Computed values

Crystal, Symmetry, Case, Functional, "E − E(R-3m order, 0% unlike pairs) [meV per atom]"
Pb2Cd2SnSe5, R-3m, "ordered, space group R-3m, 25% unlike pairs", PBEsol, -3.846